First-principles data

1. hexagonal V2N(10-10), outermost layer a half layer of V2N, subsurface V2N: r2SCAN tensile surface stress averaged over directions 0.5 N/m
2. β-NiC2O4(010), outermost layer 2 O, subsurface C, from the bulk band edges: r²SCAN+U electron affinity 4.65 eV
3. beta-Ga2O3, In incorporated on the Ga sublattice neighboring Li incorporated on the Ga sublattice: PBE0 binding energy (positive if they attract) (In_Ga(0) + Li_Ga(0) → In_Ga–Li_Ga(0)) 0.09 eV, binding energy (positive if they attract) (In_Ga(0) + Li_Ga(-1) → In_Ga–Li_Ga(-1)) 0.07 eV, binding energy (positive if they attract) (In_Ga(0) + Li_Ga(-2) → In_Ga–Li_Ga(-2)) 0.00 eV
4. CoRu3 [P-6m2], neutral Co monovacancy, Co-rich: r2SCAN unrelaxed formation energy 2.02 eV, change of net moment -1 μB
5. monoclinic HfO2, Ba incorporated on the Hf sublattice neighboring In incorporated on the Hf sublattice: HSE06 (remark: the host may rearrange around Ba_Hf–In_Hf(0); shallow levels aren't counted) highest stable charge 0 e
6. delafossite LaCuO2 [R-3m], F incorporated on the O sublattice, in the growth that favours it most: r²SCAN with HSE06 band edges formation energy with Fermi level in mid gap 1.89 eV
7. molybdenite (MoS2) [P6_3/mmc], Cl incorporated on the S sublattice neighboring Ti incorporated on the Mo sublattice: HSE06 transition level above valence band (0/-1) 0.15 eV, transition level below conduction band (0/-1) 1.29 eV
8. SrCu4As2(10-14) [R-3m], outermost layer Cu, subsurface Cu and SrAs2: r2SCAN surface energy 0.74 J/m²
9. Rb2TbYO4 [P-3m1], Mg incorporated on the Tb sublattice: r²SCAN with HSE06 band edges zero phonon line (electron capture at charge 0) 3.99 eV, relaxation energy (electron capture at charge 0) 1.22 eV, mean phonon energy (electron capture at charge 0) 44 meV, lower bound on the Huang Rhys factor (electron capture at charge 0) 27.7, classical barrier to nonradiative capture (electron capture at charge 0) 1.56 eV, emission peak if radiative (electron capture at charge 0) 2.76 eV
10. Zr3Al2O [P4132], (111) surface, ending in Zr3O3 over 3 Zr: r2SCAN work function 3.33 eV
11. Ni2TiSn(100) [Fm-3m], outermost layer a half layer of Ni, subsurface TiSn: r2SCAN surface energy 2.06 J/m²
12. TlBeBr3 [C2/m]: r²SCAN+rVV10 volume 28.1 Å³ per atom
13. AgMgGaSe3 [Cm], Al on Mg's site, in the growth that favours it most: r²SCAN+rVV10 with HSE06 band edges formation energy with Fermi level at valence band top (charge +1) -0.43 eV, formation energy with Fermi level at valence band top (charge 0) 0.84 eV, formation energy with Fermi level at valence band top (charge -1) 2.90 eV
14. Y4GeO8 [Pnma], self-trapped hole: r2SCAN trapping energy 0.85 eV, level above valence band 2.49 eV, distortion energy 1.64 eV
15. Ag3NbS4 [P-43m], Ho on Ag's site: r²SCAN+rVV10 with HSE06 band edges unpaired electrons outside 4f shells (charge +2) 0.00, unpaired electrons outside 4f shells (charge +1) 1, unpaired electrons outside 4f shells (charge 0) 2
16. BaBiO2I(010) [Cmcm], outermost layer a half layer of I, subsurface Ba and Bi: r2SCAN filled surface states above valence top 0.10 eV, tensile surface stress averaged over directions 0.1 N/m
17. arsenopyrite-type RuSbS(100), outermost layer S, subsurface Ru, from the bulk band edges: HSE06 electron affinity 3.82 eV
18. Cd3ZnTe4(102) [I-42m], outermost layer Te, subsurface Cd3ZnTe2, from the bulk band edges: r²SCAN+rVV10 ionization potential 5.49 eV
19. LaAs2 [P2_1/c], O incorporated on the As sublattice, site 4e at 0.46 0.15 0.67: HSE06 transition level above valence band (0/-1) 0.01 eV, transition level below conduction band (0/-1) 0.39 eV
20. WMo [Cmmm], neutral W monovacancy, W-rich: r2SCAN formation energy 3.42 eV
21. β-NaFeO2-type MgSiN2, Li incorporated on the Mg sublattice: r²SCAN with HSE06 band edges (remark: further charges may be stable) emission width at 300 K (electron capture at charge 0) 0.63 eV
22. Nb3Se4(21-30) [P6_3/m], outermost layer Nb, subsurface Se, a half layer of Se, Se, Nb, Nb, Se and Nb: r2SCAN work function 3.67 eV
23. CeCoAl [C2/m], (001) surface, ending in Ce over CoAl: r2SCAN tensile surface stress averaged over directions 2.1 N/m
24. BaAgSeF [P4/nmm], N on Se's site: r²SCAN with HSE06 band edges transition level above valence band (+1/0) 0.28 eV, transition level below conduction band (+1/0) 1.98 eV, transition level above valence band (0/-1) 1.25 eV, transition level below conduction band (0/-1) 1.02 eV
25. alpha-quartz SiO2 [P3_221], Mg incorporated on the Si sublattice neighboring a K interstitial defect: HSE06 transition level above valence band (0/-1) 2.24 eV, transition level below conduction band (0/-1) 5.54 eV
26. Sn3O4(100) [P2_1/c], outermost layer Sn, subsurface O, O, Sn and O, from the bulk band edges: r²SCAN+rVV10 ionization potential 5.28 eV
27. BaZn2Al2 [I4/mmm], (101) surface, ending in Zn over Al: r2SCAN work function 3.91 eV
28. CsLaP4O12 [P21], (001) surface, ending in O (out of PO) over P (out of PO) and O, from the bulk band edges: HSE06 electron affinity 2.23 eV
29. pyrite PtP2, C incorporated on the P sublattice, in the growth that favours it most: r²SCAN with HSE06 band edges (remark: further charges may be stable) formation energy with Fermi level in mid gap 2.41 eV
30. 2H-WSe2 [P6_3/mmc], P incorporated on the Se sublattice neighboring a W monovacancy: HSE06 (remark: P_Se–v_W(0) can rearrange into a lower defect; P_Se–v_W can rearrange into a lower defect) binding energy (positive if they attract) (between neutral defects) 0.84 eV
31. Ge(SeO3)2(011) [P2_1/c], outermost layer O, subsurface Se and O, from the bulk band edges: r2SCAN ionization potential 7.95 eV
32. ZnGa2O4 [Imma], Zn antisite on the Ga site, site 4e at 0 0.25 0.63, in the growth that favours it most: r²SCAN with HSE06 band edges (remark: further charges may be stable) formation energy with Fermi level in mid gap 0.62 eV